DFT results

1. monoclinic lithium iron oxide (Li₅Fe₃O₈) (space group P2/m, #10): r2SCAN+U formation enthalpy -1.8 eV per atom
2. tetragonal indium gallium aluminum antimonide (InGa₂AlSb₄) (space group I4̄, #82): HSE06 calculated minimum direct band gap 0.96 eV
3. TiB4 (space group Cmcm): PBE bulk modulus 246 GPa
4. tetragonal cobalt iron rhenium oxide (CoFeReO₆) (space group P4₂nm, #102): r2SCAN+U crystallographic density Dx 6.85 g/cm³
5. Cs2Mn2CrSe4 (space group Ibam): r2SCAN site magnetic moment (max.) 4.11 μ_B, magnetization 0.00 T, FM stabilisation energy against the most favourable competing order -222 meV per magnetic atom
6. Al5C3N (space group R-3m), no spin: r2SCAN formation enthalpy -0.5 eV per atom
7. orthorhombic manganese chromium hafnium nitride (Mn₂CrHf₂N₅) (space group Cmc2₁, #36): r2SCAN+rVV10 magnetic moment 0.0 μ_B/atom
8. tetragonal Ba₂GeP₄ (space group I4̄2d, #122): DD-r2SCANH with spin-orbit coupling calculated bandgap 1.5 eV
9. monoclinic InLiO₇P₂ (space group P2₁, #4): HSE06 volume 13 Å³ per atom
10. tetragonal iron molybdenum oxide (FeMo₂O₆) (space group P4₂/mnm, #136): r2SCAN+U volume 11 Å³ per atom
11. CsCuCrSe3 (space group Cmcm): PBE magnetic moment 0.4 μ_B/atom
12. trigonal sodium chromium niobium oxide (Na₅Cr₂Nb₃O₁₀) (space group P3m1, #156): r2SCAN crystallographic density Dx 5.15 g/cm³, E_hull (compound itself excluded from the hull) 6 meV per atom, cohesive energy (E_coh) 5.39 eV per atom